Formula, Symmetry, Case, Theory, Remark, Electron effective mass [m_e], experimental value
ordered Sn₀.₁Si₀.₄Ge₀.₅, No. 82, uniaxially strained by -0.5% along [001], optB86b-vdW, doubtful, 0.27, -
LaPbAlTiO₆, No. 131, -, r2SCAN meta-GGA, doubtful, 1.47, -
InGaO₃, No. 148, (0001) plane strained biaxially by +2.4%, DFT (PBE), -, 0.16, -
Cd5SSe4, R3m, "+3% biaxial strain in the (001) plane, other dimensions held", rSCAN, -, 0.09, -
Ge₃HfO₈, No. 71, uniaxially strained by -0.75% along [010], DFT (PBEsol), -, 0.27, -
ordered Mg₀.₇₅Hg₀.₂₅S₀.₂₅Te₀.₇₅, No. 25, uniaxially strained by -0.5% along [100], LAK, -, 0.22, -
CdMnTe₂, No. 156, -, PW91, not the ground state; doubtful: the gap is so narrow that the bands may be inverted, 1.25, -
GaAl₂B₃N₆, No. 156, shear strain of +4.5% between the [11-20] and [1-100] directions, DFT (PBEsol), -, 0.59, -
In₂GaP₃, No. 119, (110) plane strained biaxially by -2%, TASK, -, 0.19, -
SnGeS2, Pmc21, -, r2SCAN meta-GGA, -, 0.33, -
Sc2InN3, Immm, -, DFT (PBE), -, 0.42, -
arsenous iodide, No. 148, pressure: 0.5 GPa, r2SCAN meta-GGA, -, 0.57, -
ditantalum pentoxide, No. 65, uniaxially strained by +1.6% along [100], r2SCAN meta-GGA, doubtful, 0.43, -
Li₂CoCl₄, No. 65, (001) plane strained biaxially by -1.5%, DFT (PBE), doubtful, 7.94, -
Hf3Sn3N8, R3, -, BLYP, -, 0.29, -
Ga3P2As, Cc, -, DFT-LDA, -, 0.07, -
AlB₇N₈, No. 35, uniaxially strained by -2% along [001], GFN1-xTB (tight binding), doubtful: it relaxed to a cell whose proportions differ from the given one's by over 8%, 1.19, -
ordered Mg₀.₅Cd₀.₅Te, No. 156, -, DFT (PBEsol), -, 0.11, -
cubic potassium hexabromostannate(IV), No. 225, pressure: 2 GPa, GLLB-SC, -, 0.30, -
Cs2LiGaH4F2, C2/m, "+2% uniaxial strain along [001], other dimensions held", PBE+D4, -, 0.60, -
KLaHf₂O₆, No. 123, -, DFT (PBE), -, 0.58, -
MgCdZnS₃, No. 156, -, mBJ, -, 0.32, -
ScNbO4, Cmmm, -, DFT (PBE), -, 0.87, -
t-zirconium(IV) oxide, -, -, LDA+U, -, 0.77, -
beta-quartz silicon(IV) oxide, -, (0001) plane strained biaxially by -1%, DFT (PBEsol), -, 0.52, "SiO2 (amorphous): electron mass = 0.5 m_e (film, tunnelling effective mass, thermally grown thin oxide, Fowler-Nordheim tunnelling)"
ordered Sn₀.₂₅Si₀.₇₅C, No. 215, -, DFT (PBEsol), -, 0.52, -
ordered LiTa₀.₅Nb₀.₅O₃, No. 148, uniaxially strained by -0.75% along [1-100], DFT (PBE), doubtful, 0.63, -
In₃Al₃PAs₅, No. 8, uniaxially strained by -4.5% along [001], DFT-LDA, -, 0.06, -
ordered ZnS₀.₈Se₀.₂, No. 119, (001) plane strained biaxially by -2.4%, r2SCAN meta-GGA, -, 0.18, -
titanium orthosilicate, No. 46, pressure: 3 GPa, r2SCAN meta-GGA, doubtful, 6.62, -
lutetium orthoniobate, No. 115, -, DFT (PBEsol), doubtful, 0.58, -
zinc thioindate, No. 39, -, DFT (PBEsol), -, 0.17, -